Calculated properties

| Formula | Space group | Case | Method | Result |
|---|---|---|---|---|
| ZrCuGa | #216 | (110)-oriented surface, 6.3 Å film | PBEsol | WF 4.06 eV |
| IrRhCoAl₃ | #99 | - | r2SCAN | density of states within about 0.4 eV of the Fermi energy 0.216 states/eV per atom; spin polarisation near the Fermi level 33.67 %; largest atomic spin magnetic moment 0.680 μB |